[LDA] ordered AlSe0.5S0.5 [P-6m2, no. 187], neutral Al-site vacancy (next to 1 Al and 3 Se), 32 atoms per supercell (remark: doubtful: the moment doesn't fit the electron count, so bands are partly filled on this k-mesh): net spin moment of the cell = 0.556 μB, largest spin moment on one atom = 0.021 μB
[r2SCAN] Bi2MnSe4 [P-1, no. 2], neutral Bi-on-Mn antisite (site 1 of 2), 28 atoms per supercell (remark: not the ground state; doubtful: the moment doesn't fit the electron count, so bands are partly filled on this k-mesh): net spin moment of the cell = 14.76 μB, largest spin moment on one atom = 4.281 μB
[r2SCAN] gamma-Si3N4 [Fd-3m], neutral N vacancy, 28-atom cell (remark: doubtful): net spin moment of the cell = 0.500 μB, largest spin moment on one atom = 0.103 μB
[r2SCAN] zinc blende germanium carbide [F-43m, no. 216], P dopant on a Ge site, 1-in-16 replacement (remark: doubtful): net spin moment of the cell = 0.309 μB, largest spin moment on one atom = 0.008 μB
[optB88-vdW] ordered GaSe0.5S0.5 [P-6m2, no. 187], Cd dopant on a Ga site (next to 1 Ga and 3 S), 1-in-16 replacement (remark: doubtful): net spin moment of the cell = 0.188 μB, largest spin moment on one atom = 0.020 μB
[PBEsol] CaFeO7P2 [P-1, no. 2], neutral O interstitial, 44 atoms per supercell: net spin moment of the cell = 18 μB, largest spin moment on one atom = 3.586 μB
[r²SCAN+rVV10] double perovskite tricalcium tungstate, Cl dopant on an O site (site 3 of 3), doped with 8.33% chlorine: net spin moment of the cell = 1 μB, largest spin moment on one atom = 0.678 μB
[LAK] Al3B2GaN6 [Cm, no. 8], neutral B-site vacancy (site 2 of 2), 36 atoms per supercell: net spin moment of the cell = 1 μB, largest spin moment on one atom = 0.440 μB
[PBE] ordered Mg0.5Zn0.5O [P3m1, no. 156], neutral Zn-site vacancy, 36-atom simulation cell, -1% equibiaxial strain parallel to (0001): net spin moment of the cell = 2 μB, largest spin moment on one atom = 0.266 μB
[PBE+D3(BJ)] CdK2Se4Si [I-4, no. 82], Li dopant on a Cd site, 1-in-4 replacement (remark: doubtful): net spin moment of the cell = 0.000 μB, largest spin moment on one atom = 0.000 μB
[PBE+D3(BJ)] AlGaSSe [P3m1, no. 156], Ge dopant on a Ga site (next to 1 Ga and 3 S), 1-in-8 replacement (remark: doubtful: the moment doesn't fit the electron count, so bands are partly filled on this k-mesh): net spin moment of the cell = 0.564 μB, largest spin moment on one atom = 0.076 μB
[LAK] Al3As2Sb [Imm2, no. 44], neutral Sb-site vacancy, 30 atoms per supercell (remark: doubtful): net spin moment of the cell = 1 μB
[PBE] normal spinel magnesium indate, neutral interstitial H, 28 atoms per supercell (remark: doubtful): net spin moment of the cell = 0.095 μB, largest spin moment on one atom = 0.010 μB
[PBE] MnO2 (manganese(IV) oxide) [P42nm, no. 102], N dopant on an O site, 1-in-24 replacement (remark: doubtful): net spin moment of the cell = 1.001 μB
[PBE] CuGaW2O8 [P2], N substituting for O (site 3 of 4), 12.5% N: net spin moment of the cell = 1 μB, largest spin moment on one atom = 0.676 μB
[PBE+D3(BJ)] Al2GaInSe6 [R3, no. 146], neutral In interstitial, 30 atoms per supercell (remark: doubtful): net spin moment of the cell = 0.000 μB, largest spin moment on one atom = 0.000 μB